{"formula": "zinc-blende SiGe", "sg": "F-43m", "case": "+0.5% biaxial strain in the (001) plane", "xc": "PBEsol on HSE06 bands with spin–orbit coupling", "one-third of the trace of the electron mobility tensor at 300 K [cm²/Vs]": 1358, "μ_n (∥ strain plane, avg., 300 K) [cm²/Vs]": 1875, "μ_e at 300 K (⊥ strained plane) [cm²/Vs]": 324.7, "orientation-averaged mobility of holes at 300 K [cm²/Vs]": 2110, "average hole drift mobility in the plane of strain at 300 K [cm²/Vs]": 1962, "hole mobility perpendicular to the strained plane at 300 K [cm²/Vs]": 2407}
{"formula": "Mg2ZnO3", "sg": "I4/mmm", "xc": "PBEsol on HSE06 bands with spin–orbit coupling", "one-third of the trace of the electron mobility tensor at 300 K [cm²/Vs]": 266.2, "basal-plane electron mobility at 300 K [cm²/Vs]": 269.9, "mobility of electrons parallel to the c axis at T = 300 K [cm²/Vs]": 258.9, "μ_n (∥ strain plane, avg., 300 K) [cm²/Vs]": 269.9, "μ_e at 300 K (⊥ strained plane) [cm²/Vs]": 258.9}
{"formula": "InBN2", "sg": "P-4m2", "xc": "PBEsol on HSE06 bands with spin–orbit coupling", "one-third of the trace of the electron mobility tensor at 300 K [cm²/Vs]": 699.4, "basal-plane electron mobility at 300 K [cm²/Vs]": 705.9, "mobility of electrons parallel to the c axis at T = 300 K [cm²/Vs]": 686.4, "μ_n (∥ strain plane, avg., 300 K) [cm²/Vs]": 696.2, "μ_e at 300 K (⊥ strained plane) [cm²/Vs]": 705.9, "orientation-averaged mobility of holes at 300 K [cm²/Vs]": 85.49}
{"formula": "Zn2SeTe", "sg": "P-4m2", "case": "-2.4% biaxial strain in the (001) plane", "xc": "PBEsol on HSE06 bands with spin–orbit coupling", "one-third of the trace of the electron mobility tensor at 300 K [cm²/Vs]": 875.4, "μ_n (∥ strain plane, avg., 300 K) [cm²/Vs]": 854.8, "μ_e at 300 K (⊥ strained plane) [cm²/Vs]": 916.6, "orientation-averaged mobility of holes at 300 K [cm²/Vs]": 239.4, "average hole drift mobility in the plane of strain at 300 K [cm²/Vs]": 283.4, "hole mobility perpendicular to the strained plane at 300 K [cm²/Vs]": 151.6}